First-principles data

compound	system	method	remark	result
(101) surface of α-cristobalite SiO2 with 4.9 single Si-OH groups per nm²	reaction O-H* + MoO2Cl2 → O-MoO2Cl* + HCl at a full inhibitor layer of (dimethylamino)trimethylsilane (bound by SiMe3(NMe2) + H* → SiC3H9* + C2H7N; 2.5 per nm²), 1.63 nm² cell	r²SCAN+rVV10	not checked against measurements	transition-state energy (relative to the separated reactants) 0.54 eV; activation barrier (from the adsorbed state) 0.96 eV; reaction energy (from the separated reactants to the adsorbed products) 0.07 eV; reaction energy (from the separated reactants to the separated products) 0.07 eV
silicon-rich a-SiN:H ([H] = 13 at.%, cell composition Si52N56H16)	reaction Si-N + H2 → Si-H + H-N of one molecule with one Si-N bond, at one 1.75 Å bond picked as typical, with the attacked Si bonded to 4 N, and the leaving N to 3 Si at angles of 125° and 127° to the bond	r²SCAN on r²SCAN+rVV10 geometries	barely checked against measurements; the glass is a bond-switching model; other bonds change too; probably about 0.2 eV too low, to judge by coupled cluster on molecules; the highest of 2 saddles; a higher saddle may lie on the way	transition-state energy (relative to the free gas and the empty glass) 2.74 eV; activation barrier (from the molecule's lowest state beside the bond) 2.77 eV
clean (110) surface of tungsten	reaction [C2H3O2]* + Mo(C6H6)2 → [C2H3O2]Mo(C6H6)* + C6H6 at a full inhibitor layer of acetic acid (bound by AcOH → C2H3O2* + ½ H2; 7.4 per nm²), 1.48 nm² cell	optB88-vdW//r²SCAN+rVV10	not checked against measurements; a lower path may exist; a structure isn't fully relaxed; from a constrained structure, not a true saddle	transition-state energy (relative to the separated reactants) 1.93 eV
Ta2O5 in non-crystalline form	reaction Ta-O + H2 → Ta-H + H-O of one molecule with one Ta-O bond, at one 1.98 Å bond picked for a low transition state and for a low product, with the attacked Ta bonded to 5 O, and the leaving O to 2 Ta at an angle of 105° to the bond	r²SCAN+rVV10	barely checked against measurements; a learned potential made the glass; other bonds change too; probably about 0.2 eV too low, to judge by coupled cluster on molecules; the search is unsure in glasses with a metal; reducing the cations instead may be far more favourable; the attacked bond doesn't fully break	transition-state energy (relative to the free gas and the empty glass) 0.65 eV; activation barrier (from the molecule's lowest state beside the bond) 0.73 eV
amorphous hydrogenated silicon carbonitride (a-SiCN:H) containing 21 at.% hydrogen (Si46N32C26H28 model)	reaction Si-C + HF → Si-F + H-C of one molecule with one Si-C bond, at one 1.88 Å bond picked as typical, with the attacked Si bonded to 4 C, and the leaving C to 1 H and 3 Si at angles of 92°, 113° and 137° to the bond	rev-vdW-DF2 on r²SCAN+rVV10 geometries	barely checked against measurements; the glass is a bond-switching model; this glass's gap and easiest reactions may be those of defects; probably about 0.2 eV too low, to judge by coupled cluster on molecules; the highest of 2 saddles	transition-state energy (relative to the free gas and the empty glass) 0.87 eV; activation barrier (from the molecule's lowest state beside the bond) 0.88 eV
amorphous Al2O3 with 7.2 OH/nm²	reaction Mo(cht)(CO)3 → Mo(cht)(CO)2* + CO (Mo(cht)(CO)3 = tricarbonyl(cycloheptatriene)molybdenum) at a full inhibitor layer of acetic acid (bound by AcOH + OH* → C2H3O2* + H2O; 5.4 per nm²), 1.11 nm² cell	rev-vdW-DF2//r²SCAN+rVV10	not checked against measurements; a surface atom is drawn up, over an unknown barrier; from a constrained structure, not a true saddle; one patch of a glass that a learned potential made; the reference layer relaxed to a lower form; the slab has a lower form	transition-state energy (relative to the separated reactants) 3.20 eV; activation barrier (from the adsorbed state) 3.79 eV; shift of the transition-state energy by the inhibitor (inhibited less uninhibited surface, each at its best site) 2.77 eV
amorphous Si3N4, surface groups: 4.3 NH2/nm² + 4.3 NH/nm²	reaction [CHO2]* + Hf(NMe2)4 → NMe2* + [CHO2]Hf(NMe2)3 (Hf(NMe2)4 = tetrakis(dimethylamido)hafnium) at a full inhibitor layer of HCOOH (bound by HCOOH + NH2* → CHO2* + NH3; 4.3 per nm²), 1.16 nm² cell	rev-vdW-DF2//r²SCAN+rVV10	not checked against measurements; an unconfirmed saddle; its edge-sharing tetrahedra may be unusually reactive; one patch of a glass that a learned potential made; other bonds change too; the slab has a lower form	transition-state energy (relative to the separated reactants) -0.06 eV; activation barrier (from the adsorbed state) 0.80 eV
clean (111) surface of copper	reaction [C4H10N]* + HfCp(NMe2)3 → NMe2* + [C4H10N]Hf(C5H5)(NMe2)2 (HfCp(NMe2)3 = (cyclopentadienyl)tris(dimethylamido)hafnium) at a full inhibitor layer of butylamine (bound by BuNH2 → C4H10N* + ½ H2; 6.1 per nm²), 1.48 nm² cell	optB88-vdW//r²SCAN+rVV10	not checked against measurements; a surface atom is drawn up, over an unknown barrier; an inhibitor lifts off the surface, over an unknown barrier; from a constrained structure, not a true saddle	transition-state energy (relative to the separated reactants) 2.09 eV; activation barrier (from the adsorbed state) 2.75 eV